First-principles data

According to DFT (PBE), kyawthuite (BiSbO4) has a ΔE_f of -1.3 eV per atom.